Computed values

[PBEsol + Boltzmann transport with a constant mean free path] delta-AuSn [No. 194], r2SCAN lattice parameters and atomic positions (remark: the same calculation in r2SCAN missed its lab check): ordinary Hall coefficient R0 at 295 K in a weak field parallel to a (negative for electron-like carriers) = -1.30 ×10⁻¹⁰ m³/C, low-field ordinary Hall coefficient RH at 295 K for B ∥ c = -2.11 ×10⁻¹⁰ m³/C, directional mean of the ordinary Hall coefficient for ωcτ ≪ 1 at 295 K (RH < 0 for electrons) = -1.57 ×10⁻¹⁰ m³/C
[LAK + Boltzmann transport with a constant mean free path] Nb3Si2 [P4/mbm], r2SCAN structure (remark: the same calculation in r2SCAN missed its lab check): ordinary Hall coefficient R0 at 295 K in a weak field parallel to a (negative for electron-like carriers) = -1.52 ×10⁻¹⁰ m³/C, low-field ordinary Hall coefficient RH at 295 K for B ∥ c = -4.06 ×10⁻¹⁰ m³/C, directional mean of the ordinary Hall coefficient for ωcτ ≪ 1 at 295 K (RH < 0 for electrons) = -2.36 ×10⁻¹⁰ m³/C
[PBEsol + Boltzmann transport with a constant mean free path] Sc5Pt9Si7 [P-6], r2SCAN structure (remark: the same calculation in r2SCAN missed its lab check; so anisotropic that a polycrystal's value can lie far from the mean): ordinary Hall coefficient R0 at 295 K in a weak field parallel to a (negative for electron-like carriers) = 32.6 ×10⁻¹⁰ m³/C, low-field ordinary Hall coefficient RH at 295 K for B ∥ c = -20.8 ×10⁻¹⁰ m³/C, directional mean of the ordinary Hall coefficient for ωcτ ≪ 1 at 295 K (RH < 0 for electrons) = 14.8 ×10⁻¹⁰ m³/C
[r2SCAN + Boltzmann transport with a constant mean free path] LuOs2Si2 [No. 139], r2SCAN lattice parameters and atomic positions (remark: this method missed its lab check): ordinary Hall coefficient R0 at 295 K in a weak field parallel to a (negative for electron-like carriers) = 1.71 ×10⁻¹⁰ m³/C, low-field ordinary Hall coefficient RH at 295 K for B ∥ c = 2.54 ×10⁻¹⁰ m³/C, directional mean of the ordinary Hall coefficient for ωcτ ≪ 1 at 295 K (RH < 0 for electrons) = 1.99 ×10⁻¹⁰ m³/C
[r2SCAN + Boltzmann transport with a constant mean free path] NiCuSb2 [No. 164], r2SCAN lattice parameters and atomic positions (remark: this method missed its lab check; the mean Hall coefficient's sign depends on the scattering that is assumed): ordinary Hall coefficient R0 at 295 K in a weak field parallel to a (negative for electron-like carriers) = 1.11 ×10⁻¹⁰ m³/C, low-field ordinary Hall coefficient RH at 295 K for B ∥ c = 1.35 ×10⁻¹⁰ m³/C, directional mean of the ordinary Hall coefficient for ωcτ ≪ 1 at 295 K (RH < 0 for electrons) = 1.19 ×10⁻¹⁰ m³/C
[LAK + Boltzmann transport with a constant mean free path] CaZn5 [No. 191], r2SCAN lattice parameters and atomic positions (remark: the same calculation in r2SCAN missed its lab check): ordinary Hall coefficient R0 at 295 K in a weak field parallel to a (negative for electron-like carriers) = 1.75 ×10⁻¹⁰ m³/C, low-field ordinary Hall coefficient RH at 295 K for B ∥ c = 0.556 ×10⁻¹⁰ m³/C, directional mean of the ordinary Hall coefficient for ωcτ ≪ 1 at 295 K (RH < 0 for electrons) = 1.35 ×10⁻¹⁰ m³/C
[HSE06 + Boltzmann transport with a constant relaxation time] Y3Ag3Ga8 [Immm], r2SCAN structure, axes a < b < c (remark: the same calculation in r2SCAN missed its lab check on Hall coefficients for a constant mean free path): ordinary Hall coefficient R0 at 295 K in a weak field parallel to a (negative for electron-like carriers) = -14.3 ×10⁻¹⁰ m³/C, ordinary Hall coefficient for B ∥ b and ωcτ ≪ 1 at 295 K (RH < 0 for electrons) = -5.86 ×10⁻¹⁰ m³/C, low-field ordinary Hall coefficient RH at 295 K for B ∥ c = -18.2 ×10⁻¹⁰ m³/C, directional mean of the ordinary Hall coefficient for ωcτ ≪ 1 at 295 K (RH < 0 for electrons) = -12.8 ×10⁻¹⁰ m³/C
[r2SCAN + Boltzmann transport with a constant mean free path] HfCuGe2 [No. 129], r2SCAN lattice parameters and atomic positions (remark: this method missed its lab check): ordinary Hall coefficient R0 at 295 K in a weak field parallel to a (negative for electron-like carriers) = 5.64 ×10⁻¹⁰ m³/C, low-field ordinary Hall coefficient RH at 295 K for B ∥ c = 2.13 ×10⁻¹⁰ m³/C, directional mean of the ordinary Hall coefficient for ωcτ ≪ 1 at 295 K (RH < 0 for electrons) = 4.47 ×10⁻¹⁰ m³/C
[r2SCAN + Boltzmann transport with a constant mean free path] Pd3Pb2As [No. 36], r2SCAN-optimized geometry, lattice parameters a > b > c (remark: this method missed its lab check): ordinary Hall coefficient R0 at 295 K in a weak field parallel to a (negative for electron-like carriers) = -4.78 ×10⁻¹⁰ m³/C, ordinary Hall coefficient for B ∥ b and ωcτ ≪ 1 at 295 K (RH < 0 for electrons) = -3.66 ×10⁻¹⁰ m³/C, low-field ordinary Hall coefficient RH at 295 K for B ∥ c = -2.13 ×10⁻¹⁰ m³/C, directional mean of the ordinary Hall coefficient for ωcτ ≪ 1 at 295 K (RH < 0 for electrons) = -3.52 ×10⁻¹⁰ m³/C
[r2SCAN + Boltzmann transport with electron-phonon scattering] B2 LuZn [Pm-3m] (remark: this method missed its lab check on Hall coefficients for a constant mean free path; may not be converged): ordinary Hall coefficient R0 in the weak-field limit at 295 K (negative for electron-like carriers) = -0.093 ×10⁻¹⁰ m³/C, phonon-limited μH(295 K) = 0.47 cm2/V·s
[r2SCAN + Boltzmann transport with a constant mean free path] Ta3S2 [No. 39], DFT-r2SCAN optimised structure, c0 < a0 < b0 (remark: this method missed its lab check; its Fermi surface is small, so slight doping could change this greatly; the bands' parts of the mean Hall coefficient nearly cancel, so unequal scattering could change even its sign; so anisotropic that a polycrystal's value can lie far from the mean): ordinary Hall coefficient R0 at 295 K in a weak field parallel to a (negative for electron-like carriers) = 289 ×10⁻¹⁰ m³/C, ordinary Hall coefficient for B ∥ b and ωcτ ≪ 1 at 295 K (RH < 0 for electrons) = -0.592 ×10⁻¹⁰ m³/C, low-field ordinary Hall coefficient RH at 295 K for B ∥ c = -121 ×10⁻¹⁰ m³/C, directional mean of the ordinary Hall coefficient for ωcτ ≪ 1 at 295 K (RH < 0 for electrons) = 55.5 ×10⁻¹⁰ m³/C
[PBEsol + Boltzmann transport with a constant relaxation time] TiPdSi [No. 62], r2SCAN-relaxed structure, b < a < c (remark: the same calculation in r2SCAN missed its lab check on Hall coefficients for a constant mean free path; a component's sign depends on the scattering that is assumed): ordinary Hall coefficient R0 at 295 K in a weak field parallel to a (negative for electron-like carriers) = -37.4 ×10⁻¹⁰ m³/C, ordinary Hall coefficient for B ∥ b and ωcτ ≪ 1 at 295 K (RH < 0 for electrons) = 47.2 ×10⁻¹⁰ m³/C, low-field ordinary Hall coefficient RH at 295 K for B ∥ c = -16.4 ×10⁻¹⁰ m³/C, directional mean of the ordinary Hall coefficient for ωcτ ≪ 1 at 295 K (RH < 0 for electrons) = -2.23 ×10⁻¹⁰ m³/C